Calculated properties

compound & case & functional & remark & ¹⁷O QCC (C_Q) [MHz] & EFG asymmetry parameter η \\
\hline
InGaZnO$_4$ in the amorphous state & O atom (bonded to 1 In and 2 Ga; 3.21 Å from the defect) at interstitial H (charge -1; as H on metal; nearest metals Zn at 1.8 Å, In at 2.0 Å, Ga at 2.8 Å, Ga at 3.1 Å and In at 3.2 Å) & DFT-r2SCAN & such values missed their lab check; a learned potential made the glass; usually not the lowest form at this charge & 5.41 & 0.62 \\